Simulation summary

## cubic Y2O3 in Ia-3, W migration by the interstitial mechanism, path: the lowest for long-range travel, charge +2
hybrid DFT (HSE06) results
remark: not checked against measurements
activation energy for migration: 2.66 eV
migration volume (positive if pressure raises the barrier): 5.4 Å3

## NO/GaAs(110) adsorption system with a bare substrate, associative (non-dissociative) adsorption at 0.74 nm⁻²
ωB97M-V//r2SCAN+rVV10 results
remark: the same calculation in r2SCAN+rVV10 missed its lab check
E_ads (negative for stable adsorption): -0.20 eV

## Ru(tmm)(CO)3 adsorbed on Ru(10-15) precovered with 2.4 tmm per nm², 1.69 nm² cell, tmm: trimethylenemethane
optB88-vdW//rev-vdW-DF2 results
remark: the same calculation in rev-vdW-DF2 missed its lab check on clean surfaces; a ligand is bound by another atom than usual
adsorption energy (negative values indicate binding): -2.95 eV

## H interstitial near the SiO2/Si(001) interface (model 2), z = 3.9 Å into a-SiO2 (z = 0 at interface 1), nearest bonded atoms 1 H at q = +1 and 1 H at q = -1
DFT (r2SCAN) results
remark: one site in one model; its rebonding leaves an atom further out short of a bond; the defect moves or rebonds away from this site; the same calculation in HSE06 missed its lab check
U_eff = E(q+1) + E(q−1) − 2E(q) at q = 0: 0.70 eV

## Au in #225, iron impurity atoms dissolved
PBEsol on r2SCAN geometries results
remark: the same calculation in r2SCAN missed its lab check on differences between solutes
equilibrium vacancy-mechanism diffusion activation energy Q, measured from its lowest-energy site: 1.60 eV

## bare 2×2-reconstructed Si(111) containing adatoms and rest atoms, following iodine adsorption to 10.4 × 10¹⁴ cm⁻², A = 1.53 nm² per surface cell
r2SCAN+rVV10 results
remark: a rebuilt layer, which a real surface needn't reach; from a provisional projection
mean I-Si ICOHP for added iodine bonded to 1 Si: -5.22 eV
average I–Si ICOBI of added I atoms coordinated to 1 Si: 0.94

## GaN, iron substitutional on gallium adjacent to a calcium substitutional on gallium, charge +1, spin 5/2, about Cs symmetry, nucleus: Ca with 4 N at 2.20 to 2.31 Å, part of the defect, 3.2 Å from the atom with the most spin
DD-PBE0 on HSE06 geometries results
remark: the ground state is unsure; the isotropic part lacks core polarization
isotropic ⁴³Ca hyperfine coupling a: -2.39 MHz
anisotropic ⁴³Ca hyperfine constant b (A∥ = a + 2b): -1.26 MHz

## hydroxylated monoclinic ZrO2(-111) surface bearing 4.5 bridging OH per nm², reaction O-H* + Zr(MeCp)2Me(OMe) → O-Zr(MeCp)2Me* + MeOH (first ligand exchange), lateral cell size 1.33 nm²
r2SCAN+rVV10 results
Hirshfeld partial charge of the reacting Zr at the TS: 0.91 e
E_HOMO − E_vac of the slab after the reaction step with any gaseous product removed: -5.40 eV
lowest unoccupied energy level of the product slab with respect to vacuum, without any gaseous by-product: -1.88 eV
Δμz per cell (z outward, surface after the step minus surface before, any gaseous product removed): 0.18 e Å

## initially unpassivated silver (111) surface with sulfur adsorbed to an areal density of 3.5 atoms/nm², reaction H2S(g) → S(surface) + H2(g), A = 0.86 nm² per surface cell
r2SCAN+rVV10 results
remark: this method missed its lab check
mean ΔE_rxn from zero up to this coverage: -0.61 eV

## 2H-WSe2 in P63/mmc, Cl on Se's site next to a vacancy of Se, 2H polytype, at the measured lattice, charge -1, Cs symmetry, atom: the defect's Cl, with 3 W as neighbours
DFT-PBEsol results
Einstein frequency along the stiffest axis (all other atoms fixed): 286 1/cm

## the reaction SiN(CH3)2* + H* → HN(CH3)2* + Si* on Co/Si-terminated CoSi2(110)
RPBE//rev-vdW-DF2 results
remark: the saddle is only one stage's, and another may be higher; DFT didn't follow the whole path
reaction barrier referenced to the separately adsorbed reactants: 0.98 eV

## bare Ge(100), with buckled dimers (p(2×2)), reaction NH3 → NH2* + H* (dissociative adsorption), 1.28 nm² cell
RPBE//r2SCAN+rVV10 results
remark: not checked against measurements
E_ads of the unreacted molecule (negative = bound): -0.64 eV
energy of the product relative to the separated reactants: -0.15 eV
reaction energy relative to the separated reactants, product at the best site found: -0.35 eV